DFT results

wurtzite GaN [P63mc], fluorine interstitial complexed with gallium-site beryllium, charge -1, spin 1/2, about Cs symmetry, nucleus: Ga with 4 N at 1.92 to 1.96 Å, 1.92 Å from the atom with the most spin, mean of 2 alike by DD-PBE0 on HSE06 geometries (remark: the isotropic part lacks core polarization) => isotropic hyperfine parameter a(⁶⁹Ga) -46.4 MHz, anisotropic part (A∥ − a_iso)/2 of the ⁶⁹Ga hyperfine interaction 0.97 MHz
β-Ga2O3 [C2/m], gallium-site molybdenum, charge +2, spin 1/2, on the Ga site with 6 O at a mean 2.00 Å, about Cs symmetry, nucleus: Ga with 4 O at 1.81 to 1.94 Å, 3.38 Å from the atom with the most spin by HSE06 hybrid DFT (remark: the isotropic part lacks core polarization) => isotropic hyperfine parameter a(⁶⁹Ga) 6.05 MHz, anisotropic part (A∥ − a_iso)/2 of the ⁶⁹Ga hyperfine interaction 0.43 MHz
zinc-blende AsGa, antisite gallium on the arsenic sublattice complexed with antisite gallium on the arsenic sublattice, charge 0, spin 1, about Cs symmetry, nucleus: Ga with 3 As at 2.44 to 2.52 Å and 1 Ga at 2.56 Å, 2.56 Å from the atom with the most spin, mean of 2 alike by r2SCAN on HSE06 geometries (remark: the ground state is unsure; the isotropic part lacks core polarization; in a test radical the isotropic part was over 25% off the all-electron value) => isotropic hyperfine parameter a(⁶⁹Ga) 23.1 MHz, anisotropic part (A∥ − a_iso)/2 of the ⁶⁹Ga hyperfine interaction 3.69 MHz